Calculated properties

compound; space group; method; unscreened plasma energy ħω_pl [eV]; Fermi-surface rms of the electron group velocity [×10⁶ m/s]; ω_log [meV]; ħω̄_2 [meV]; Eliashberg function moment 2∫ω α²F(ω) dω [meV²]; λ-weighted median phonon energy [meV]
ZnZr₃N; Cmcm, #63; DFT (r2SCAN); 3.3; 0.32; 17; 22; 250; 17